Computed values

Formula; Symmetry; Method; Hole mass (harmonic mean over directions) [m_e]
Mo2W2Se3Te5; #156; rev-vdW-DF2; 1.815